Calculated properties

At the DFT-r2SCAN level, As1 Ni2 Te2 (space group P63/mmc, hexagonal) shows a formation energy of -0.25 eV per atom.
According to r2SCAN+rVV10, Cs2 Mg25 Te26 (space group P-4m2, tetragonal) has a mean surface energy of the equilibrium shape of 0.29 J/m², a share of the equilibrium shape on its main form of face of 57 %, a flatness of the equilibrium shape of 2.71, an elongation of the equilibrium shape of 1, a sphericity of the equilibrium shape of 0.72 and a formation energy of a 5 nm particle of -0.933 eV per atom.
At the DFT-r2SCAN level, Ba7 Cl2 F12 (space group P-6, hexagonal) shows a computed band gap of 6.71 eV.
At the HSEsol level, In2 N3 Ta4 (space group P-6m2, hexagonal) shows a magnetic moment of 0.00 μB per atom.
According to the study of doping limits (r2SCAN+rVV10, against HSE06's band edges), Cu2 Ge1 Mg1 Se4 (space group Pmn21, orthorhombic) has a p-type doping limit above the valence-band top of 0.06 eV and a n-type doping limit below the conduction-band bottom of 0.69 eV.
According to r2SCAN+rVV10, a (110) slab of chalcopyrite zinc silicon nitride has an ionization energy of 6.12 eV.
According to DFT-r2SCAN, Bi1 Gd1 O18 V6 (space group P1, triclinic) has a formation energy of -2.52 eV per atom.
At the DFT-r2SCAN level, a (0001) slab of Cd5 Ga5 N8 Zr16 (space group P-6m2, hexagonal) shows a surface energy of 0.90 J/m².
At the DFT-r2SCAN level, C1 Ge2 Ta2 (space group P63/mmc, hexagonal) shows a bulk modulus of 170 GPa.
According to DFT-r2SCAN, Pb3O4 (space group P-421c) has a density of 8.57 g/cm³, an energy above competing phases of 28 meV/atom and a cohesive energy of 3.97 eV/atom. Experiment gives Pb3O4 (minium, P42/mbc) a density of 9100 kg/m³. Experiment gives Pb3O4 (tetragonal, P42/mbc) a cohesive energy of 3.3927 eV per atom (0 K).
According to DFT-r2SCAN, Tl2Hf5N4 (space group R-3m) has a density of 13.66 g/cm³, an energy above competing phases of 111 meV/atom, a cohesive energy of 6.33 eV/atom and a states at Fermi level of 0.34 per eV per atom.
According to DFT-r2SCAN, Os2 Si1 Zr1 (space group Fm-3m, cubic) has a magnetic moment of 0.00 μB per atom.